Simulation summary

With r2SCAN, we obtain for Pt6Ga8Ge in R-3 a unit-cell edge length a of 7.348 Å and a cell parameter along the c axis of 15.88 Å.